{"compound": "LaSb", "system": "(110) thin film, about 15 Å thick, with Lu for the outermost La", "method": "DFT (PBEsol)", "vacuum work function [eV]": 4.09}
{"compound": "YWN2", "space_group": "Pnma, no. 62", "system": "(001) surface plane, 10.4 Å film", "method": "HSE06 hybrid DFT", "remark": "doubtful", "vacuum work function [eV]": 4.11}
{"compound": "Ti3SiC", "system": "(001) thin film, about 12 Å thick (on the ordered crystal's own axes)", "method": "DFT (PBEsol)", "vacuum work function [eV]": 4.03}
{"compound": "B3P2As", "space_group": "P3m1, no. 156", "system": "(11-20) surface plane, 4.9 Å film", "method": "r2SCAN meta-GGA", "remark": "doubtful", "vacuum work function [eV]": 5.84}
{"compound": "Sc2TiAs3", "space_group": "I4/mmm, no. 139", "system": "(110) surface plane, 10.6 Å film", "method": "WC", "vacuum work function [eV]": 3.90}
{"compound": "Ti6CN2O3", "space_group": "C2/m, no. 12", "system": "(100) surface plane, 12.8 Å film", "method": "HSE12", "vacuum work function [eV]": 1.94}
{"compound": "AgIn4", "space_group": "I4/mmm, no. 139", "system": "(110) surface plane, 9.3 Å film", "method": "HSE06 hybrid DFT", "vacuum work function [eV]": 4.00}
{"compound": "Y2Pt2Sn", "space_group": "P4/mbm, no. 127", "system": "(100) surface plane, 3.8 Å film", "method": "DFT (PBEsol)", "vacuum work function [eV]": 3.32}
{"compound": "ZrCoSi", "space_group": "P2_1/m, no. 11", "system": "(010) surface plane, 7.5 Å film", "method": "SG4", "vacuum work function [eV]": 4.14}
{"compound": "TiTaMo4", "space_group": "Cmmm, no. 65", "system": "(010) surface plane, 19.1 Å film", "method": "HSE06 hybrid DFT", "vacuum work function [eV]": 3.95}
{"compound": "Ca5Ga", "space_group": "P4/mmm, no. 123", "system": "(110) surface plane, 10.6 Å film", "method": "HSE06 hybrid DFT", "vacuum work function [eV]": 2.86}
{"compound": "Zr2TiNbN4", "space_group": "P-6m2, no. 187", "system": "(11-20) surface plane, 4.6 Å film", "method": "HSE06 hybrid DFT", "vacuum work function [eV]": 3.70}
{"compound": "Sc3FeGa3Sn2", "space_group": "P-62m, no. 189", "system": "(10-10) surface plane, 12.0 Å film", "method": "r2SCAN+rVV10", "vacuum work function [eV]": 3.76}
{"compound": "Hf5Mn4Ru", "space_group": "P4/mmm, no. 123", "system": "(110) surface plane, 6.7 Å film", "method": "r2SCAN meta-GGA", "vacuum work function [eV]": 4.24}
{"compound": "MgHfAs2", "space_group": "R-3m", "system": "(10-10) surface, 4.4 Å film", "method": "DFT (PBEsol)", "vacuum work function [eV]": 4.54}
{"compound": "Ti3Zn2N", "space_group": "P4_132, no. 213", "system": "(001) surface plane, 10.1 Å film", "method": "DFT-LDA", "vacuum work function [eV]": 3.78}